First-principles data

- Mn$_4$Bi$_3$As (No. 187), fixed Mn$_4$Sb$_3$As cell: revTPSS density of states at the Fermi level 0.504 states/eV per atom, spin polarisation near the Fermi level -13.49 %, largest spin moment on one atom 3.285 μB
- RuNiAl$_2$ (No. 123), +1.2% [001] uniaxial strain: GGA-PBEsol density of states at the Fermi level 0.350 states/eV per atom, mean Fermi velocity 5.383 10⁵ m/s, energy relative to the unstrained cell 1.489 meV/atom, uniaxial stress, positive in tension 3.017 GPa
- HfN (P63/mmc), -0.5% biaxial strain in the (0001) plane: PW91 density of states at the Fermi level 0.279 states/eV per atom
- Ti2Se3Te (P3m1), +1% biaxial strain in the (0001) plane: LAK density of states at the Fermi level 0.356 states/eV per atom
- Ta$_3$Ir$_3$Ge$_2$Si (No. 174): r²SCAN density of states at the Fermi level 0.770 states/eV per atom
- ZrNbN2 (I41/amd), +3% biaxial strain in the (001) plane: WC density of states at the Fermi level 0.459 states/eV per atom
- PdSi (F-43m): GGA-PBE density of states at the Fermi level 0.438 states/eV per atom, mean Fermi velocity 9.852 10⁵ m/s
- TiPdAgIn (F-43m), at 4 GPa: SCAN density of states at the Fermi level 0.449 states/eV per atom, mean Fermi velocity 3.911 10⁵ m/s
- HfTiN2 (Pmmn): GGA-PBE density of states at the Fermi level 0.300 states/eV per atom
- ZrN (No. 194): LDA density of states at the Fermi level 0.360 states/eV per atom, energy relative to the rocksalt structure 378.3 meV/atom
- AuBiO2 (P4mm): GGA-PBE density of states at the Fermi level 0.124 states/eV per atom
- rocksalt AgF: PBE+D3 density of states at the Fermi level 0.193 states/eV per atom, mean Fermi velocity 1.469 10⁵ m/s
- TiTaNi2Al4 (Pmm2), +0.75% shear strain between [001] and [010]: revTPSS density of states at the Fermi level 0.648 states/eV per atom
- rocksalt HfC (No. 225): PBEsol+SOC density of states at the Fermi level 0.139 states/eV per atom
- CoNi$_3$Si$_4$ (No. 6): r²SCAN density of states at the Fermi level 0.238 states/eV per atom
- AuAgHg$_2$ (No. 25): optB88-vdW density of states at the Fermi level 0.334 states/eV per atom, mean Fermi velocity 11.26 10⁵ m/s
- Mo$_4$Al$_2$CO (No. 164): GGA-PBEsol density of states at the Fermi level 0.761 states/eV per atom
- MoZrC$_2$ (No. 186), at a pressure of 6 GPa: revPBE (remark: doubtful) density of states at the Fermi level 0.563 states/eV per atom
- ε-TaN (No. 189): GGA-PBEsol density of states at the Fermi level 0.092 states/eV per atom
- La$_2$TiFeO$_6$ (No. 123), at a pressure of 5 GPa: GGA-PBEsol density of states at the Fermi level 0.439 states/eV per atom, spin polarisation near the Fermi level -66.10 %
- Mn$_2$FeNi (No. 123): GGA-PBEsol density of states at the Fermi level 0.993 states/eV per atom, mean Fermi velocity 2.311 10⁵ m/s, spin polarisation near the Fermi level 30.49 %, largest spin moment on one atom 2.709 μB
- RuSi$_2$ (No. 225), fixed CoSi$_2$ cell: r²SCAN density of states at the Fermi level 0.628 states/eV per atom
- Pt$_2$GeSi (No. 31), ε$_{biax}$ = -1% in the (010) plane: GGA-PBE density of states at the Fermi level 0.229 states/eV per atom
- VCo2 (P-3m1): GGA-PBEsol density of states at the Fermi level 1.363 states/eV per atom, mean Fermi velocity 2.655 10⁵ m/s, spin polarisation near the Fermi level -23.31 %, largest spin moment on one atom 0.808 μB